Simulation summary

ζ′-Au5Sn / r²SCAN / mean on site force constant (Au): 64 N/m / mean on site force constant (Sn): 68 N/m
NiCo3O8 [R-3m, rhombohedral], at 300 K / r²SCAN+U+rVV10 / median speed (heat carriers along the best direction): 4.3 km/s / median lifetime (heat carriers along the best direction): 25 ps